Simulation summary

LiCoC4O4 (P-43m), B substituting for C, 6.25% B | PBEsol+DMFT | largest lasting magnetic moment of any d shell in the paramagnetic regime: 0.370 Bohr magnetons | max. instantaneous d moment: 1.319 Bohr magnetons
monoclinic Hf3VS8 (P2/m, No. 10), Nb replacing Hf (site 1 of 3), 1 out of 6 | PBEsol+DMFT | largest lasting magnetic moment of any d shell in the paramagnetic regime: 1.364 Bohr magnetons | max. instantaneous d moment: 2.074 Bohr magnetons